DFT results

- a fault with a vector of about [0.67 -0.33 0.16], which began as the Al-rich antiphase boundary on (1 1 1) with displacement vector 1/2[1 -1 1] in CsCl-type IrAl: r2SCAN + Landauer transport (remark: this method missed its lab check on pure metals' clean boundaries; it slid to another displacement vector as it relaxed; may not be converged) resistance-area product 5.75 fΩ m², average probability of electron reflection 64.1 %, Landauer conductance per unit cross-sectional area 0.1116 ×10¹⁵ S/m²
- NH₃ on clean W(110), associative (non-dissociative) adsorption at 0.88 nm⁻²: r2SCAN+rVV10 shortest adsorbate–surface N–W distance 2.27 angstrom, largest adsorption-induced change in N-H bond length 0.004 angstrom
- baddeleyite-type HfO₂, Rh at the Hf position, total magnetic moment 0 μB for q = -1 and 1 μB for q = -2: r2SCAN (remark: the host also self-traps holes; such energies were too low in their lab check) vertical PL energy, valence band hole captured by the defect at q = -2 2.15 eV
- gas-phase dissociative electron attachment e⁻ + NbEtF4 → NbF4 + C2H5⁻: PBE0-D3(BJ)//ωB97X-D3(BJ) (remark: not checked against measurements) thermodynamic threshold (T = 0 K) 2.53 eV
- Ru(0001) with one hcp-bound O atom per four top-layer Ru atoms (2×2 periodicity), surface Ru atom (bonded to 9 Ru, and to O of the adsorbate; 1.2 Å below the adsorbate-free surface's top heavy atom) beside intact adsorbed acetic acid, coverage 0.99 × 10¹⁴ cm⁻²: r2SCAN+rVV10 smallest bonded Ru–Ru distance 2.58 angstrom, d_max(Ru–Ru) 2.72 angstrom, Ru–O(ads) bond length 2.13 angstrom
- β-Ga2O3 (space group C2/m), Co on Ga's site, charge -1, spin 3/2, on the Ga site with 6 O at a mean 2.00 Å, about Cs symmetry, nucleus: Ga with 4 O at 1.84 Å, 3.26 Å from the atom with the most spin: HSE06 (remark: the isotropic part lacks core polarization) ⁶⁹Ga principal hyperfine coupling constant (smallest in magnitude) 1.98 MHz, gallium-69 hyperfine parameter along the principal axis of second-strongest coupling 2.60 MHz, largest-magnitude principal value of the ⁶⁹Ga hyperfine tensor 3.69 MHz
- the aqueous conversion of [CeF2(OH)(H2O)2] (distorted trigonal bipyramidal, doublet) to [CeF2(OH)(H2O)] (tetrahedral, doublet), balanced by liquid water: ωB97M-V/SMD//B3LYP-D4 with no outer waters (remark: not checked against measurements) standard-state Gibbs free energy change (25 °C) 3.9 kJ mol⁻¹
- CH₃Cl(ads) on CoSi₂(110) with Co/Si termination: optB88-vdW//rev-vdW-DF2 (remark: the same calculation in rev-vdW-DF2 missed its lab check on binding energies) harmonic Gibbs free energy of adsorption at 10 Pa and 200 °C 0.51 eV, harmonic Gibbs free energy of adsorption at 10 Pa and 300 °C 0.72 eV, harmonic Gibbs free energy of adsorption at 10 Pa and 400 °C 0.94 eV
- [AlCl₂(H₂O)₄]+ in aqueous media, singlet state, octahedral geometry: B3LYP-D4/C-PCM with no outer waters (remark: a structure keeps a stray imaginary mode) max. harmonic vib. freq. 3793 1/cm
- the gas-phase ligand exchange In(CH3)3 + SiH(CH3)3 → InH(CH3)2 + Si(CH3)4: ωB97M-V//ωB97X-D3(BJ) (remark: not checked against measurements) ΔH‡(298 K) relative to separated reactants on the singlet surface 128.8 kJ mol⁻¹
- zinc-blende Si₀.₅Ge₀.₅, Ni in an interstitial position, ordered alloy, q = 0: r2SCAN (remark: such values missed their lab check; one k-point can split like atoms by about 0.3 eV; the frozen core may make Si's shifts 10 to 20% too large) initial-state EB(defective) − EB(pristine) for Si 2p, averaged over 3 atoms 2.3 Å from the defect center -0.02 eV, initial-state Si 2p core-level binding energy shift relative to the pristine crystal for an atom 3.3 Å from the defect center 0.02 eV, initial-state EB(defective) − EB(pristine) for Si 2p, averaged over 3 atoms 3.9 Å from the defect center -0.02 eV, initial-state EB(defective) − EB(pristine) for Si 2p, averaged over 2 atoms 4.5 Å from the defect center 0.07 eV, initial-state Si 2p core-level binding energy shift relative to the pristine crystal for an atom 4.6 Å from the defect center 0.06 eV
- perovskite (SrHfO₃)_8 cell with 1 O missing and Sc occupying 2 of the Hf positions, most stable configuration found, fully relaxed, Pm symmetry, pseudocubic a ≤ b ≤ c, clamped single-domain values at 0 K: LDA (remark: the same calculation in r2SCAN+rVV10 missed its lab check) mean static dielectric constant ε0 25.1, a-axis static dielectric constant 26.8, static dielectric constant along b 24.3, c-axis static κ 24.3
- alpha-quartz SiO2 (space group P3221), F on O's site next to a vacancy of Si, charge -1, C1 symmetry: PBEsol at r2SCAN's lattice d(F–Si) at the defect 1.579 angstrom, oxygen–oxygen bond distance in the defect centre 1.469 angstrom
- vapor-phase conversion of TiCl₄ and SiH(CH₃)₃ into TiHCl₃ and SiCl(CH₃)₃ by exchange of ligands: transition-state theory with Eckart tunneling on ωB97M-V//ωB97X-D3(BJ) (remark: not checked against measurements) log10(k∞/cm³ molecule⁻¹ s⁻¹) at 100 °C -28.1, log10(k∞/cm³ molecule⁻¹ s⁻¹) at 200 °C -25.1, log10(k∞/cm³ molecule⁻¹ s⁻¹) at 300 °C -23.2, log10(k∞/cm³ molecule⁻¹ s⁻¹) at 400 °C -21.8
- BSG dielectric containing four boron atoms per 15 silicon atoms (represented by Si₃₀B₈O₇₂), reaction B-O + HF → B-F + H-O of one molecule with one B-O bond, for one 1.36 Å bond taken as typical, with O (linking 1 B and 1 Si at 143°) displaced from the attacked B (3-fold coordinated by O): PBE0-D3(BJ) on r2SCAN+rVV10 geometries (remark: the glass is a bond-switching model) calculated supercell bandgap at the Γ point prior to insertion of the molecule 8.25 eV, calculated Γ-point electronic gap of the cell in the initial state (molecule in place, not yet reacted) 8.28 eV, calculated zone-centre energy gap of the cell at the reaction's saddle point 8.20 eV, calculated HOMO–LUMO gap of the product cell at Γ 8.18 eV
- Σ9 (221)[1-10] symmetric tilt grain boundary in rock-salt ZrN: RPBE (remark: not checked against measurements) σGB (grain boundary energy) 1.965 J/m^2
- hydroxylated α-Al2O3(0001), with 15.3 bridging OH per nm², band of the bend of OH bonded to two Al (the 2nd highest in wavenumber of 3 such; 2 modes per cell) at the reacting site before the step O-H* + HfI4 → O-HfI3* + HI, 1.4 nm² cell: PBEsol (remark: such values missed their lab check in r2SCAN+rVV10; less sure, as it couples to atoms that were held) mean harmonic wavenumber weighted by IR intensity 778 1/cm
- single Ti atom on suspended single-layer GaS with one V_S in the top face: r2SCAN+rVV10 (remark: not checked against measurements; leaving the opening costs more; a lower state that displaces an atom of the sheet isn't counted) cross-layer diffusion barrier from the global-minimum site 2.00 eV
- the gas-phase protolysis SiH2I2 + HCOOH → SiH2IOCHO + HI: ωB97M-V//ωB97X-D3(BJ) ΔH_rxn at 298 K -9.9 kJ mol⁻¹, Gibbs free energy of reaction at 100 °C and 1 bar -5.3 kJ mol⁻¹, Gibbs free energy of reaction at 200 °C and 1 bar -4.1 kJ mol⁻¹, Gibbs free energy of reaction at 300 °C and 1 bar -3.1 kJ mol⁻¹, Gibbs free energy of reaction at 400 °C and 1 bar -2.1 kJ mol⁻¹
- rock salt AlN with Dy on 4.17% of the cation sites, stress-free, one quasi-random Al46Dy2N48 cell: r2SCAN (remark: the same calculation in r2SCAN+rVV10 missed its lab check) relative energy (wurtzite phase = 0) 384.3 meV per formula unit
- the gas-phase reaction PtCl2(PMe3)2 → PtCl(PMe3)2 + Cl: ωB97M-V//PBE0-D3(BJ) (remark: not checked against measurements) bond dissociation enthalpy at 298 K 394.5 kJ mol⁻¹, ΔrG (298 K, 1 bar) 349 kJ mol⁻¹, ΔrG (500 K, 1 bar) 318 kJ mol⁻¹, ΔrG (700 K, 1 bar) 288 kJ mol⁻¹
- BAs (space group F-43m), 90° Shockley partial, Burgers vector 1/6⟨112⟩, line along ⟨110⟩, glide plane (111), core structure: glide set, with the double-period reconstruction, dipole array with cores 17 Å apart: r2SCAN (remark: not checked against measurements) average dislocation core energy of the As-core and B-core dislocations, core cutoff radius b 0.257 eV/Å, total energy per unit length of dislocation line, E_core + Eel + ESF, As/B core average 0.907 eV/Å, pre-logarithmic factor of the dislocation elastic energy 0.298 eV/Å, mean dislocation formation volume per unit length for the As and B cores 1.1 Å³/Å
- O interstitial in amorphous In-Ga-Zn-O (In:Ga:Zn = 1:3:6), charge -2, as an oxide ion, with O bonded to Ga at 1.88 Å, Zn at 1.96 Å, Zn at 2.11 Å, Zn at 2.15 Å: r2SCAN (remark: a learned potential made the glass) highest harmonic vibrational frequency of the defect atoms (host fixed) 569 1/cm, Bader charge q_Bader of that O -1.31 e
- amorphous InGaZnO4 of low density (4.75 g/cm³), Zn atom (bonded to 4 O at 1.91 to 2.23 Å), defect-free, quenched sample 4: LAK on r2SCAN geometries (remark: such values missed their lab check; a learned potential made the glass) electric quadrupole interaction constant C_Q(⁶⁷Zn) 38.7 MHz
- β-ZrF₄(100) surface, ligand transfer F* + AlCl2(CH3) → Cl* + AlFCl(CH3), which hands Cl to a top Zr atom (originally bonded to 6 F), surface area of 1.54 nm² per cell: r2SCAN+rVV10 (remark: not checked against measurements) adsorption energy before reaction (negative if bound) -1.84 eV, ΔEr from isolated reactants to desorbed products 0.01 eV, energy change from the separated reactants to the products as adsorbed, desorption not included -2.01 eV, desorption energy of the volatile product 2.03 eV
- zinc-blende CdS, Fe at the Cd position: HSE06 d_min(Fe–S), q = +1 2.33 angstrom, off-center displacement of Fe (charge state +1) 0.01 angstrom, d_min(Fe–S), q = 0 2.41 angstrom, off-center displacement of Fe (charge state 0) 0.03 angstrom
- gas-phase reaction Ge(hmds)2 + HF → GeF(hmds) + SiMe3(NHSiMe3), hmds: bis(trimethylsilyl)amido: transition-state theory on ωB97M(2)//PBE0-D3(BJ) (remark: not checked against measurements; the reactants first form a complex; the barrier from the reactants' complex may be much higher) lg(k′/s⁻¹) at 200 °C and 100 Pa coreactant partial pressure, pseudo-first-order 2.9, lg(k′/s⁻¹) at 300 °C and 100 Pa coreactant partial pressure, pseudo-first-order 2.8, lg(k′/s⁻¹) at 400 °C and 100 Pa coreactant partial pressure, pseudo-first-order 2.8
- aqueous oxidation of the Si-Si bond of SiH-Si across the dimer of a nine-atom cage cut from Si(100) and capped with H (a cluster model of silicon) by HO2⁻, microsolvated by 3 additional H2O, c(etchant) = 1 mol/L, oxidation in multiple steps: ωB97M-V/SMD//B3LYP-D4 (remark: this method missed its lab check) relative Gibbs energy of the pre-reactive complex (25 °C, separated reactants as zero) 21.5 kJ mol⁻¹, relative Gibbs energy of TS1 (Si-O formation, 25 °C, separated reactants taken as zero) 30.2 kJ mol⁻¹, Gibbs free energy of the intermediate (bond intact) relative to the separated reactants at 25 °C 16.5 kJ mol⁻¹, G(TS2) − G(separated reactants) at 25 °C (TS2: Si–O formation, Si–Si and O–O cleavage) 43.3 kJ mol⁻¹, Gibbs energy ΔG of the post-reactive complex relative to the reactants at infinite separation (25 °C) -480.0 kJ mol⁻¹
- a Ga dangling bond (backed by three N) near the interface of Al2O3 on Al0.25Ga0.75N(0001), 0.9 Å into the Al0.25Ga0.75N from interface 1, the Ga face, (0001), of Al0.25Ga0.75N against Al2O3, total charge 0, reaction: Ga• + HF → Ga-F + H: HSE06 (remark: one path at one site in one model; the released atom ends up bonded, not free; not checked against measurements) reverse energy barrier 0.60 eV
- free-standing (101) slab of tetragonal (P42/nmc) HfO₂ with 6 cation layers, indexed on a 3.6 × 3.6 × 5.2 Å cell, bare, doped with 1 La for Hf and 1 interstitial H per 45 Å² cell, dopants in the second cation layer: one-shot HSE06 on r2SCAN+rVV10 orbitals and geometries (remark: not checked against measurements; the doped film is only metastable) solution energy E_sol referenced to h-La₂O₃, H₂O and m-HfO₂ -0.276 eV per La
- Si, Pt-Sn pair (Pt_Si–Sn_Si), total magnetic moment 0 μB for q = 0 and 1 μB for q = -1: DD-r2SCAN (remark: the spin is unsure; such barriers missed their lab check, and real ones can be far lower) Eb (Marcus), electron capture, q = 0 0.02 eV, non-radiative hole-capture barrier by Marcus theory, starting from charge state -1 1.58 eV
- hydroxylated monoclinic ZrO₂ (1̄11) surface with a bridging OH density of 4.5 nm⁻², reaction O-[C3H9Si]* + Hf(NMe2)4 → O-Hf(NMe2)3* + [C3H9Si]NMe2 (Hf(NMe2)4 = tetrakis(dimethylamido)hafnium) at a full inhibitor layer of (dimethylamino)trimethylsilane (bound by SiMe3(NMe2) + H* → SiC3H9* + C2H7N; 3.0 per nm²), less one molecule per cell,, supercell area 1.33 nm², p_gas = 10 Pa: transition-state theory on rev-vdW-DF2//r2SCAN+rVV10 (remark: not checked against measurements; from a constrained structure, not a true saddle; with estimated vibrations) log10[k(250 °C)/s⁻¹] for the adsorbed precursor state reacting -4.4